DFT results

formula, space group, system, functional, result
Zr4MoIr3, I4/mmm, "neutral Ir-on-Zr antisite, 32-atom cell", r²SCAN, density of states within about 0.4 eV of the Fermi energy 0.542 states/eV per atom
CaSc2SiN4, #63, -, HSE, calculated largest gap near EF 2.192 eV; calculated HOMO-LUMO energy gap ΔEHL 2.192 eV